DFT results

Be₂MgSeS₂ (Cc) | HSE06 (remark: doubtful: it includes the strain energy of another functional's geometry) | mixing enthalpy with respect to Cc MgBe₂Se₃ and Cc MgBe₂S₃: 3.560 meV atom⁻¹